With DFT-r2SCAN, we obtain for β1-Cu3Al in Fm-3m (+2% biaxial strain in the (111) plane) a density of states within about 0.2 eV of the Fermi energy of 0.261 states/eV per atom, an average v$_{F}$ of 12.08 10⁵ m/s, a strain energy per atom of 10.17 meV/atom and a ⟨σ$_{∥}$⟩ (tension positive) of 6.567 GPa. Calculations on CuTe$_{2}$ in Pnnm with AM05 yield a density of states within about 0.2 eV of the Fermi energy of 0.563 states/eV per atom.